Simulation summary

At the r²SCAN level, CuS3Sc2Se (space group No. 166) shows an unscreened Drude ħω_p of 2.61 eV, a minimum unscreened plasma energy over polarizations of 2.52 eV, a lowest plasmon frequency of 1.33 eV, an optical transparency window width ΔE above the plasmon of 0.04 eV, a solar absorptivity of the opaque material of 67 % and a daylight transmission at 10 nm thickness of 77 %.
According to r²SCAN, PtRhY2 (space group No. 38) has an unscreened Drude ħω_p of 4.20 eV, a minimum unscreened plasma energy over polarizations of 3.51 eV, a lowest plasmon frequency of 10.25 eV, a solar absorptivity of the opaque material of 43 %, a daylight transmission at 10 nm thickness of 21 % and a spectral width of the hyperbolic regime of 0.00 eV.
According to r²SCAN, B2MoV (space group No. 38) has an unscreened Drude ħω_p of 5.57 eV, a minimum unscreened plasma energy over polarizations of 4.86 eV, a −Re(ε)/Im(ε) at a wavelength of 633 nm of 0.03, a solar absorptivity of the opaque material of 40 %, a daylight transmission at 10 nm thickness of 23 % and a spectral width of the hyperbolic regime of 0.00 eV.
According to r2SCAN+rVV10, ordered Ba2SeBr0.5Cl0.5 (space group No. 10) has an unscreened Drude ħω_p of 3.79 eV, a minimum unscreened plasma energy over polarizations of 3.68 eV, a lowest plasmon frequency of 1.96 eV, an optical transparency window width ΔE above the plasmon of 1.90 eV, a solar absorptivity of the opaque material of 50 % and a daylight transmission at 10 nm thickness of 95 %.
At the r²SCAN level, CaGa3Sr2Zn4 (space group No. 115) shows an unscreened Drude ħω_p of 4.31 eV, a minimum unscreened plasma energy over polarizations of 3.84 eV, a lowest plasmon frequency of 11.70 eV, a −Re(ε)/Im(ε) at a wavelength of 633 nm of 0.11, a solar absorptivity of the opaque material of 38 % and a daylight transmission at 10 nm thickness of 23 %.
At the r²SCAN level, Y2Ni3ZnSi4 (space group P-4m2) shows an unscreened Drude ħω_p of 4.88 eV, a minimum unscreened plasma energy over polarizations of 3.29 eV, a lowest plasmon frequency of 17.21 eV, a solar absorptivity of the opaque material of 45 %, a daylight transmission at 10 nm thickness of 30 % and a spectral width of the hyperbolic regime of 0.00 eV.
At the r²SCAN level, MgPd3 (space group I4/mmm) shows an unscreened Drude ħω_p of 3.95 eV, a −Re(ε)/Im(ε) at a wavelength of 633 nm of 0.05, a solar absorptivity of the opaque material of 39 %, a daylight transmission at 10 nm thickness of 22 %, a spectral width of the hyperbolic regime of 0.00 eV and an average interband ε₂ between 800 and 2500 nm of 38.
According to r²SCAN, TiV5W4 (space group No. 123) has an unscreened Drude ħω_p of 5.57 eV, a minimum unscreened plasma energy over polarizations of 3.87 eV, a lowest plasmon frequency of 16.28 eV, a solar absorptivity of the opaque material of 36 %, a daylight transmission at 10 nm thickness of 19 % and a spectral width of the hyperbolic regime of 0.00 eV.